Simulation summary

Si, nearest-neighbor Sn_Si–F_i pair, charge -1, atom: Sn with 4 Si at 2.55 to 2.61 Å, part of the defect / PBEsol ΔSCF on r2SCAN geometries (remark: such values missed their lab check, which had only other elements; one k-point can split like atoms by about 0.3 eV) / Sn 3d core-level binding energy shift relative to substitutional Sn on the Si site in charge state 0 -0.56 eV
rutile SnO2 (P42/mnm), Bi on Sn's site, charge -1, atom: Sn with 6 O at 2.01 to 2.09 Å, 3.3 Å from the defect / PBEsol ΔSCF on r2SCAN geometries (remark: such values missed their lab check, which had only other elements) / ΔBE(Sn 3d) vs. defect-free bulk -0.50 eV
m-HfO2, nearest-neighbor F_O–Sn_Hf pair, charge -1, on the O site with 3 Hf at 2.04 to 2.14 Å, atom: Sn with 6 O at 2.12 to 2.66 Å and 1 F at 2.38 Å, part of the defect / HSE06 ΔSCF on r2SCAN geometries (remark: such values missed their lab check, which had only other elements) / Sn 3d core-level binding energy shift relative to substitutional Sn on the Hf site in charge state 0 -1.99 eV
InGaZnO4 (P2/m), Sn on Ga's site next to a vacancy of Ga, Ga and Zn ordered in rows, charge -2, atom: Sn with 5 O at 1.95 to 2.07 Å, part of the defect / r2SCAN ΔSCF (remark: such values missed their lab check, which had only other elements) / Sn 3d core-level binding energy shift relative to substitutional Sn on the Ga site in charge state +1 -1.42 eV / Sn 3d BE shift due to initial-state effects, relative to the Sn-on-Ga defect at q = +1 -1.43 eV / Sn 3d XPS shift due to final-state effects (referenced to tin substituting for gallium in the +1 charge state) 0.01 eV
ZnO, nearest-neighbor N_O–Sn_Zn pair, charge +1, atom: Sn with 1 N at 1.97 Å and 3 O at 2.00 to 2.02 Å, part of the defect / PBEsol ΔSCF on r2SCAN geometries (remark: such values missed their lab check, which had only other elements) / Sn 3d core-level binding energy shift relative to substitutional Sn on the Zn site in charge state +2 -0.93 eV
alpha-quartz SiO2 (P3_221), nearest-neighbor Sn_Si–Cu_i pair, charge +1, atom: Sn with 4 O at 1.89 to 1.99 Å, part of the defect / r2SCAN ΔSCF (remark: such values missed their lab check, which had only other elements) / Sn 3d core-level binding energy shift relative to substitutional Sn on the Si site in charge state 0 1.09 eV / Sn 3d BE shift due to initial-state effects, relative to the Sn-on-Si defect at q = 0 1.23 eV / Sn 3d XPS shift due to final-state effects (referenced to tin substituting for silicon in the 0 charge state) -0.14 eV